crystal; symmetry; system; theory; remark; result
corundum (Al2O3); -; chlorine at the oxygen position neighboring hafnium at the aluminum position, charge +1, spin 1/2, about C1 symmetry, nucleus: Al with 6 O at 1.81 to 1.99 Å, 3.19 Å from the atom with the most spin; DFT-HSE06; the isotropic part lacks core polarization; "²⁷Al principal hyperfine constant A_ii (smallest in magnitude) 13.7 MHz; intermediate-magnitude principal component of A(²⁷Al) 14.8 MHz; largest-magnitude principal component of A(²⁷Al) 16.5 MHz"
cubic Y2O3; Ia-3; N on O's site next to Si on Y's site, in its lowest form at each charge; DFT-HSE06; "its two charges lie on unlike sites or axes; not checked against measurements"; "defect level E(0/-2) − E_v, hydrostatic strain with ΔV/V₀ = -1.5% 5.022 eV; defect level E(0/-2) − E_v, hydrostatic strain with ΔV/V₀ = +1.5% 4.809 eV; ε(0/-2) − E_VBM at -2% (001) biaxial strain, lowest-energy orientation 5.041 eV; ε(0/-2) − E_VBM at +2% (001) biaxial strain, lowest-energy orientation 4.756 eV; ε(0/-2) − E_VBM for the lowest-energy orientation under [110] uniaxial stress at -1% strain 4.911 eV; ε(0/-2) − E_VBM for the lowest-energy orientation under [110] uniaxial stress at +1% strain 4.861 eV"
polar o-phase (Pca21) HfO2 (011) film with 8 layers of metal ions and vacuum on both sides; -; polar c axis, 1 NH substituting for O per face in a 37 Å² surface cell; HSE06 on r²SCAN+rVV10 geometries; "not checked against measurements; includes the effect of the field from its faces' net charge; the bare film is only metastable; it may have no barrier to the lower form; only metastable"; total-energy change per substitution of NH for O on the bare film, with uptake of NH3 and release of H2O (negative when energetically favoured) 0.974 eV
Si dangling bond bonded to three C atoms near the interface between nitrided SiO2 and the polar faces of 4H-SiC; -; 0.7 Å into the 4H-SiC from interface 1, the Si face, (0001), of 4H-SiC against nitrided SiO2, total charge 0, reaction: Si-H + HF → Si-F + H2; DFT-HSE06; "one path at one site in one model; not checked against measurements"; "E_IS − [E(neutral passivated site) + E(HF, gas)] 0.09 eV; transition-state energy relative to the isolated neutral passivated site and gas-phase HF 1.85 eV; reaction energy from isolated reactants to isolated products -1.13 eV"